First-principles data

Cu replacing Si at the Σ3 (112)[1-10] symmetrical tilt grain boundary in C1 CoSi2 (one solute per 1.04 nm² of boundary area) was studied in r²SCAN (remark: not checked against measurements), where its segregation energy from a substitutional site in bulk CoSi2 (negative if bound) (most stable site) equals -1.20 eV. Within r²SCAN, Zr incorporated on the Si sublattice where Si-terminated CoSi2(111) meets Ta-terminated WC-type TaN(0001) in a coincidence lattice (solute on the most open Si site, one per 0.86 nm², 7:12 cell match, 10.9° rotation, TaN strain -2.2% and -2.2%) (remark: not checked against measurements; an idealized interface, with no sites tried inside the TaN) is found to have a segregation energy from a substitutional site in bulk CoSi2 (negative if bound) of 1.21 eV.